Calculated properties

LuRu3Si2 in P6/mmm; PET-MAD-S 1.6 (machine-learned potential); bulk modulus 198 GPa
Zr4PdPt3Si4 in Pm; WC; theoretical band gap 0.00 eV